Computed values

According to optB88-vdW//rev-vdW-DF2, CH3CH2OH* dissociation to CH3CH2O* + H* on CH2CHCH2/Rh(111) with 3.0 CH2CHCH2 species/nm² (in-plane cell area 1.01 nm²) (remark: the same calculation in rev-vdW-DF2 missed its lab check on clean surfaces' barriers; it binds differently on the clean surface) has an energy of the transition state less that on the clean surface, both relative to the gas of -0.01 eV.